{"compound": "CH3 adsorbed on the α-cristobalite SiO2 (101) surface with 2.4 OSiMe3 nm⁻² and 2.4 OH nm⁻²", "system": "molecularly adsorbed at 0.61 per nm²", "method": "r2SCAN+rVV10", "remark": "not checked against measurements; distant slab atoms move, so it may depend on the cell's size; one of several forms of this termination; at best metastable, as a reacted form is lower in r2SCAN+rVV10", "adsorption energy (negative if bound) [eV]": -0.25}
{"compound": "wurtzite-type AlN(0001) capacitor with Co-terminated CoSi2(001) electrodes at zero bias", "system": "8 cation layers thick, fluorite-structure CoSi2 strained to match the film, single domain with abrupt interfaces", "method": "PBEsol on r2SCAN+rVV10 geometries", "remark": "the same calculation in r2SCAN+rVV10 missed its lab check; an electrode reconstructed; includes any change in the interface's bonding", "change in the electron barrier on polarization switching (pointing away from the electrode minus toward it) [eV]": 1.27}
{"compound": "amorphous InGaZnO_x (In/Ga/Zn molar ratio 3/1/1)", "system": "Ga atom (neighbours O at 1.87, 1.90, 1.91 and 2.18 Å; H at 1.63 Å; nearest metal Zn at 2.98 Å; 1.63 Å from the defect) at an O vacancy holding one H (charge -1; as H on metal; the missing O was bonded to 3 In and 1 Ga; nearest metals Ga at 1.7 Å, In at 2.4 Å, In at 2.6 Å, In at 2.9 Å and In at 3.4 Å)", "method": "r2SCAN", "remark": "not checked against measurements; a learned potential made the glass; it may ionize in a larger cell; metals trap two of the electrons, and in HSE06 such forms are almost never as stable as charge +1; includes a lasting rearrangement of the glass; without the cell's charged background, about 0.2 eV higher per unit of positive charge; with the core hole its sign may differ", "initial-state Ga 1s binding-energy shift (relative to its element's mean in the defect-free film) [eV]": 0.06, "initial-state Ga 1s binding-energy shift (relative to the same atom without the defect) [eV]": -0.01}
{"compound": "one magnesium atom incorporated in MnP-type RhSi at the rhodium lattice site 3.3 Å below the (011) surface terminated by silicon", "system": "cell edges b₀ < a₀ < c₀", "method": "rev-vdW-DF2", "height of Mg above the clean surface's top atoms [Å]": -3.11, "displacement of Mg from the lattice site [Å]": 0.24, "distance from Mg to the nearest Si [Å]": 2.56, "distance from Mg to the nearest Rh [Å]": 2.72, "Bader charge of Mg [e]": 1.52, "largest displacement of a host atom [Å]": 0.28}
{"compound": "RuAl", "space_group": "Pm-3m", "system": "slip by 1/2[1-11] on (110)", "method": "RPBE on r2SCAN geometries", "remark": "not checked against measurements", "unstable stacking fault energy (relaxed only along the normal) [mJ/m²]": 998, "fault energy after the whole slip (relaxed only along the normal) [mJ/m²]": 649}
{"compound": "MoO2Cl2* + H* → MoO2Cl* + HCl* on the Si-terminated (10-11) surface of hexagonal MoSi2", "method": "RPBE//rev-vdW-DF2", "remark": "the saddle is only one stage's, and another may be higher; DFT didn't follow the whole path", "activation barrier from the separately adsorbed reactants [eV]": 1.38}
{"compound": "bare Pt(111)", "system": "one impact of a neutral 6.8 eV Xe atom, incident at 45° from the normal, on a line that passes 1.71 Å from Pt at the top and 0.47 Å from Pt at the top, slab at 0 K, depths below the host's highest atom, negative above it", "method": "r2SCAN molecular dynamics", "remark": "one trajectory, not a mean", "gain in potential energy (at 1.3 fs) [eV]": -0.06, "gain in potential energy (at 24 fs) [eV]": -0.10, "gain in potential energy (at 44.4 fs) [eV]": -0.11, "gain in potential energy (at 64.9 fs) [eV]": -0.02, "gain in potential energy (at 85.6 fs) [eV]": 0.37, "gain in potential energy (at 107.8 fs) [eV]": 1.88}
{"compound": "gaseous V(vinyl)4", "method": "PBE0-D3(BJ)", "V-C distance (centre to ligand) [Å]": 1.997, "intrinsic atomic orbital charge on the central V [e]": 1.27, "Bader charge on the central V [e]": 1.76}